DFT results

| crystal | symmetry | system | theory | result | lab value |
|---|---|---|---|---|---|
| tetragonal CsPbBr3 | I4/mcm | +1.6% biaxial strain in the (110) plane, other dimensions held | DFT-HSE06 | theoretical smallest direct gap 2.560 eV | - |
| tetragonal In2Te3 | I4_1md | - | DFT-PBEsol | formation energy -0.23 eV/atom | In2Te3 (F-43m): formation enthalpy -47 kcal/mol, or -0.408 eV/atom (298 K) |